DyNi2P2 [I4/mmm] was studied in HSE06, where its DOS within ~0.4 eV of EF equals 0.238 states/eV per atom, its spin polarisation near the Fermi level equals 1.31 % and its max. atomic spin moment ms equals 5.032 μ_B.
Within LDA, Li substituting for Ge in Ti5Ge3 [P63/mcm] (8.33% Li) is found to have a DOS within ~0.4 eV of EF of 0.837 states/eV per atom.
Mg-site Ca (Ca_Mg) in Pt6Mg2B [Fm-3m] (1 of 8 replaced) was studied in r2SCAN, where its DOS within ~0.4 eV of EF equals 0.465 states/eV per atom.
Within r2SCAN+SOC, Mo3Zr3N4 [R32] is found to have a DOS within ~0.4 eV of EF of 0.474 states/eV per atom.
Within LDA, a neutral S vacancy defect (Vac_S) in SnSTe [I41md] (24-atom supercell) (remark: doubtful: the cells may differ in a second way, such as a distortion that only some of them made, so their differences needn't come from the stated change) is found to have a DOS within ~0.4 eV of EF of 0.281 states/eV per atom.
Mn2CuGe2 [Pmma] was studied in HISS, where its DOS within ~0.4 eV of EF equals 0.253 states/eV per atom, its spin polarisation near the Fermi level equals 1.24 % and its max. atomic spin moment ms equals 3.904 μ_B.
Hf-site Ta (Ta_Hf) in NbHf2C3 [P-3m1] (1 of 8 replaced) was studied in r2SCAN, where its DOS within ~0.4 eV of EF equals 0.237 states/eV per atom.
Within PBEsol, Au-site Cd (Cd_Au) (next to 3 In and 6 Lu) in InAuLu [P31m] (1 of 9 replaced) is found to have a DOS within ~0.4 eV of EF of 0.304 states/eV per atom.
Within HSE06, Ag2Cd2Pt [Cm] is found to have a DOS within ~0.4 eV of EF of 0.273 states/eV per atom and a mixing energy relative to PtAg4 and PtCd4 in the I4/m structure of -70.87 meV atom⁻¹.
Within HSE06, neutral antisite Ni on the Co sublattice (Ni_Co) (site 2 of 2) in AlNiCo2 [I-4m2] (32-atom supercell) is found to have a DOS within ~0.4 eV of EF of 0.338 states/eV per atom, a spin polarisation near the Fermi level of -19.32 %, a net spin magnetic moment per cell of 28.45 μ_B and a max. atomic spin moment ms of 1.954 μ_B.
A neutral S vacancy (site 6 of 7) in NbW3S7Se [Cm] (24-atom cell) was studied in r2SCAN+D3(BJ), where its DOS within ~0.4 eV of EF equals 0.163 states/eV per atom.
Neutral antisite Sn on the Ca sublattice (Sn_Ca) (site 1 of 3) in SnAu2Ca5 [Fmmm] (32-atom supercell) was studied in r2SCAN+SOC, where its DOS within ~0.4 eV of EF equals 0.584 states/eV per atom.